According to r2SCAN, an O atom (bonded to 2 In and 2 Zn; 3.37 Å from the defect) at an O vacancy holding two H (charge 0; as two H on metals; the missing O was bonded to 4 In; nearest metals In at 2.2 Å, In at 2.3 Å, In at 2.4 Å, In at 2.8 Å and Zn at 3.0 Å) in amorphous indium gallium zinc oxide with an atomic ratio of In:Ga:Zn = 2:1:3 (remark: not checked against measurements; a learned potential made the glass; with the core hole its sign may differ) has an initial-state O 1s core-level binding energy shift relative to the O average in the defect-free film of -0.01 eV and an initial-state O 1s core-level binding energy shift relative to the same atom in the defect-free structure of 0.19 eV.

At the r2SCAN level, the C_i-N_i defect pair in Ru (ruthenium) in P63/mmc, No. 194 (supercell of 96 sites, pair distance 3.53 Å, 1 shared host neighbour, C with 6 and N with 6 neighbouring Ru) shows an excess relaxation volume of the pair over the two separated defects combined of 0.2 Å^3, a max. displacement of a matrix atom of 0.15 Å, a C Bader charge of -0.84 e, a d_min(C-Ru) of 1.97 Å, a N Bader charge of -1.09 e and a d_min(N-Ru) of 1.99 Å.

According to LAK on r2SCAN geometries, an O atom (bonded to 1 In and 2 Ga; 3.91 Å from the defect) at an O vacancy (charge +2; the missing O was bonded to 2 Ga and 1 Zn; nearest metals Ga at 2.1 Å, Ga at 2.4 Å, Ga at 2.8 Å, Ga at 3.0 Å and Zn at 3.2 Å) in amorphous indium gallium zinc oxide with an atomic ratio of In:Ga:Zn = 1:4:1 (remark: such values missed their lab check; a learned potential made the glass) has a ¹⁷O quadrupolar coupling constant C_Q of 4.30 MHz.

At the r2SCAN with HSE06 band edges level, the Ru interstitial (Ru_i) in magnesium aluminate spinel (remark: a lower state may be missing; the guest may have taken a host atom's site; less sure for a partly filled d or f shell; an unsure finite-size correction; the host's gap may be too narrow) shows a charge-state transition level (3+/4+) referenced to the VBM of 1.48 eV and a charge-state transition level (3+/4+) under the CBM of 5.70 eV.

According to HISS, a Sr substitutional on Hf (Sr_Hf) in ordered Hf0.5Zr0.5O2 in Pc, No. 7 (total magnetic moment 1 μB for q = +1 and 0 μB for q = 0) (remark: the same atoms are lower as another defect; such values missed their lab check) has a Franck–Condon energy EFC in final charge state +1, from the ground-state geometry of initial charge state 0 of 1.41 eV, a Huang–Rhys factor for lattice relaxation after the charge-state change 0 → +1, evaluated in charge state +1 of 36, an effective phonon frequency ħΩ for charge state +1 in the +1/0 configuration coordinate diagram of 35 meV, a Franck–Condon energy EFC in final charge state 0, from the ground-state geometry of initial charge state +1 of 1.53 eV, a Huang–Rhys factor for lattice relaxation after the charge-state change +1 → 0, evaluated in charge state 0 of 38 and an effective phonon frequency ħΩ for charge state 0 in the +1/0 configuration coordinate diagram of 36 meV.

At the harmonic transition-state theory on rev-vdW-DF2 level, the elementary step CH3C* → CH2C* + H* at the Al/Ru-terminated (110) surface of RuAl (remark: this method missed its lab check on barriers) shows a log10 of the forward rate constant in s⁻¹ at 200 °C of 6.9, a log10 of the forward rate constant in s⁻¹ at 300 °C of 7.9, a log10 of the forward rate constant in s⁻¹ at 400 °C of 8.5 and a 300 °C reverse rate constant per site at unit coverages, log10(k/s⁻¹) of 8.3.

At the RPBE on rescaled r2SCAN geometries level, a free-standing 0.44 nm thick (10-10) film of Pd2Al3 in P-3m1 (4 atomic layers, both faces Al-terminated) (remark: not checked against measurements) shows a formation energy per atom relative to the bulk compound at 0 K (chemical potential of excess atoms taken from aluminum metal) of 0.545 eV atom⁻¹ and a 0 K surface excess energy per nominal area with a metallic Al reservoir for off-stoichiometric atoms of 1.17 J m-2.

According to DD-r2SCAN, an Al–C defect pair (Al_Si–C_i) in 4H-silicon carbide (minimum-energy configuration at every charge state) (remark: not checked against measurements) has a lowest diagonal component of the elastic dipole tensor in its principal axes, for charge state +1 and a Fermi level at the valence band edge (positive if it swells the crystal) of 14.6 eV, a second-largest principal value of the elastic dipole tensor Pij at q = +1 with the Fermi level at the valence band edge (positive sign for expansion) of 18.6 eV and a maximum eigenvalue of the elastic dipole tensor Pij for q = +1 and EF = E_VBM (positive = expansive) of 28.0 eV.

At the RPBE ΔSCF on r2SCAN+rVV10 geometries level, a surface Cu atom (bonded to 9 Cu, and to B of the adsorbate; level with the adsorbate-free surface's top heavy atom; one of 2 alike) beside the adsorbed product of the step B2H6 → H* + B2H5* (B2H6 dissociates at its B-H bond) on uncovered (111) face of copper (adsorption density 1.14 nm⁻²) (remark: its lab check passed, but had no case like this; the product may have lower forms) shows a Cu 2p3/2 core-level binding energy (CLBE, Fermi-level reference, aligned to one measured peak) of 932.82 eV and a Cu 2p3/2 chemical shift referenced to the substrate's own Cu 2p3/2 line of 0.01 eV.

At the HSE06 on r2SCAN geometries level, an O atom (bonded to 2 In and 1 Zn; to 3 In and 1 Zn without the defect; 2.62 Å from the defect) at an O vacancy holding one H (charge -1; as H on metal; the missing O was bonded to 3 In and 1 Zn; nearest metals Zn at 1.8 Å, In at 1.9 Å, Zn at 2.0 Å, In at 2.8 Å and In at 3.7 Å) in non-crystalline In-Zn oxide of metal composition In:Zn = 1:3 (remark: such values missed their lab check; a learned potential made the glass; it may ionize in a larger cell; metals trap two of the electrons, and in HSE06 such forms are almost never as stable as charge +1; includes a lasting rearrangement of the glass) shows a ¹⁷O quadrupolar coupling constant C_Q of 4.01 MHz.

At the RPBE-D3(0) on r2SCAN+rVV10 geometries level, one Br atom on free-standing graphene with a divacancy rebuilt as three pentagons and three heptagons (at the transition state for permeation) (remark: bonds of the sheet break open) shows a net spin magnetic moment μs of 0.17 μB.

According to LDA on PBEsol geometries, a random distribution of F on the Ru sublattice of RuSi (ruthenium monosilicide) in Pm-3m, No. 221 (c = 6.1/100 per lattice site, or 12% relative to Ru sites only) (remark: many defects may have changed form on relaxing) has a density of states at the Fermi level of 0.24 states/(eV atom).

At the HSE06 on r2SCAN+rVV10 geometries level, polar o-ZrO2 with 6.25% of the cations replaced by La and 1.56% of the O sites left vacant as compensation ((001) film, εxx = εyy = +3%, single SQS cell (Zr30La2O63), lowest unconstrained switching pathway found, 32 f.u. switched) shows a theoretical electronic band gap (at the transition state) of 4.92 eV.

At the binary-encounter-Bethe (BEB) theory on G0W0 levels//ωB97X-D3(BJ) level, gaseous CoFCl2 (name: dichlorofluorocobalt) (remark: not checked against measurements) shows a total electron-impact ionization cross section at 15 eV of 0.860 Å², a total electron-impact ionization cross section at 20 eV of 3.06 Å², a total electron-impact ionization cross section at 30 eV of 6.27 Å², a total electron-impact ionization cross section at 50 eV of 9.28 Å², a total electron-impact ionization cross section at 70 eV of 10.2 Å² and a total electron-impact ionization cross section at 100 eV of 10.3 Å².

According to PBEsol on r2SCAN geometries, vacancy-mediated Zn diffusion in AuAl2 (purple plague) in Fm-3m, No. 225 (on the Al sublattice, in a pair with one Al vacancy) (remark: not checked against measurements; activation energies built on it missed their lab check) has an Em (3D) of 0.97 eV and a highest saddle-point energy for solute jumps, relative to the most stable solute–vacancy pair of 0.77 eV.

At the harmonic transition-state theory on rev-vdW-DF2 level, CH3CH2OH(a) → CH3CHOH(a) + H(a) on the Mo(110) surface with a preadsorbed chlorine density of 8.9 atoms/nm² (1.12 nm² of surface per periodic cell) (remark: this method missed its lab check on clean surfaces' barriers; the layer rearranges into a higher form than its reference, and a lower one may exist; only an estimate, as no saddle converged) shows a log10 of the forward rate constant in s⁻¹ at 200 °C of -2.1, a log10 of the forward rate constant in s⁻¹ at 300 °C of 0.1, a log10 of the forward rate constant in s⁻¹ at 400 °C of 1.6 and a common logarithm of the reaction probability per surface collision from the gas phase at 300 °C, layer blocking not included of -13.4.